Crystal & Symmetry & Functional & Result \\
\hline
V₂CTe₂ & P3̄m1, no. 164 & r2SCAN+rVV10 & ε″ (interband, 3 eV) 19; ε″ (interband, 5 eV) 7.7 \\
ZnCo₄Se₈ & F4̄3m, no. 216 & r2SCAN & ε″ (interband, 0.5 eV) 26; ε″ (interband, 0.75 eV) 30; ε″ (interband, 1 eV) 10; ε″ (interband, 1.25 eV) 15; ε″ (interband, 1.5 eV) 16; ε″ (interband, 2 eV) 14 \\